Computed values

compound & space group & system & theory & remark & isotropic hyperfine coupling constant of ¹⁷⁷Hf [MHz] & ¹⁷⁷Hf dipolar HFC A_dip (A∥ = A_iso + 2A_dip) [MHz] \\
\hline
HfO2 & Pca21 & Ti on Hf's site next to a vacancy of O, charge -1, spin 1/2, on the O site with 4 Hf at a mean 2.18 Å, about C1 symmetry, nucleus: Hf with 6 O at 2.04 to 2.21 Å, 3.35 Å from the atom with the most spin & PBEsol on HSE06 geometries & hardly checked against measurements for such a metal; the electron may be partly the host's own; the isotropic part lacks core polarization & 2.91 & 1.52 \\